Calculated properties

Q: What does PBEsol ΔSCF on r2SCAN+rVV10 geometries give for a surface Ta atom (bonded to H and 5 N, and to B of the adsorbate; 0.6 Å below the adsorbate-free surface's top heavy atom; one of 2 alike) beside reacted B2H6 (rearranged) on bare cubic TaN(100), distorted (coverage 0.65 per nm²) (remark: its lab check passed, but had no case like this; the thin slab distorts; the surface is metastable, as it has a lower form; the slab is probably too thin, so it may be 0.4 eV off; its calibration, in a metal, may not carry over; other products may be lower)?
A: The binding energy Eb of the tantalum 4f7/2 level with respect to the Fermi energy after calibration to one experimental line is 23.60 eV.